Simulation summary

moëloite (Pb6Sb6S17) by DFT-r2SCAN => S 3p electron count per atom (filled states) 4.6, occupied S 3p band center relative to the valence band maximum -2.65 eV
EuAg2 [Imma] by r2SCAN+U => mean local plus induced spin moment per Eu atom 7.19 Bohr magnetons
Y3Ni [Pnma] by DFT-r2SCAN => ω_p 1.57 eV, rms Fermi velocity ⟨v_F²⟩^(1/2) 1.60 ×10⁵ m/s, ρλ 35.4 ×10⁻¹⁶ Ω m², smallest intraband plasma frequency 1.48 eV, highest plasma frequency ω_p in any direction 1.67 eV, resistivity × MFP along the best axis 31.1 ×10⁻¹⁶ Ω m²
YNi2Ga3 [Cmcm] by DFT-r2SCAN => mean Bader basin volume V_Bader of Y 16.5 Å^3, mean Bader basin volume V_Bader of Ni 14.3 Å^3, mean Bader basin volume V_Bader of Ga 16.4 Å^3
Mn2NiIr [I-4m2] by r2SCAN + spin-orbit coupling => magnetocrystalline anisotropy constant 3.07 MJ/m³, E_MCA 0.50 meV per magnetic atom
LaMgRu [C2/m] by DFT-r2SCAN => shear modulus of elasticity 25.6 GPa, E-modulus 67.3 GPa, Poisson ratio 0.32, density 6.31 g/cm^3, K 60.0 GPa, universal anisotropy index A^U 0.54
ScCuBi2 [P4/nmm] by DFT-r2SCAN => ε_1 at 633 nm -5.3, imaginary part of the relative permittivity at 633 nm 26
MgPd5Al6 [Cmmm] by DFT-r2SCAN => maximum ρλ over the transport axes 14.0 ×10⁻¹⁶ Ω m²